Calculated properties

| Formula | Symmetry | System | expt. | Theory | Result |
|---|---|---|---|---|---|
| orthorhombic SrNiSn₃ | Fmm2 | - | - | r²SCAN | lattice constant a 6.687 Å; lattice constant b 6.696 Å; lattice constant c 10.96 Å; density 6.800 g/cm³; mean distance to the nearest neighbour 2.708 Å; mean distance from Sn to its nearest neighbour 2.541 Å |
| monoclinic CdHgZn₂Se₄ | Cm | +1% uniaxial strain parallel to [100] | - | HSE06 | calculated smallest direct gap 1.262 eV; energy relative to the unstrained cell 0.472 meV/atom; uniaxial stress, positive in tension 0.584 GPa |
| orthorhombic NbReMo₂Se₈ | Pmm2 | - | - | HSE06+D3(BJ) | formation energy -0.69 eV/atom |
| trigonal RaMgPH | P3m1 | same cell size and shape as RaMgAsH | - | HSE06 | mean distance to the nearest neighbour 2.300 Å; mean distance from the P site to its 3 nearest neighbours 2.665 Å |
| monoclinic In₄SeS₅ | Cm | - | - | r2SCAN+D3(BJ) | hole mass (harmonic mean over directions) 0.822 m_e; highest zone-centre vibration of the computed cell 319.5 cm⁻¹; energy of mixing from In2S3 and In2Se3 in the Cm structure 3.755 meV/atom |
| 1T-platinum(IV) sulfide | P3̄m1 | - | - | QSGW | calculated smallest direct gap 1.553 eV |
| tetragonal CuZn₂BS₄ | I4̄ | - | - | r²SCAN | mean electron effective mass 0.25 m_e |
| α-Ti | P63/mmc | +1% biaxial strain in the (10-10) plane | unstrained Ti (α hcp, P63/mmc): resistivity = 42 μΩ cm | r²SCAN | phonon-limited resistivity at 300 K 47.7 μΩ cm |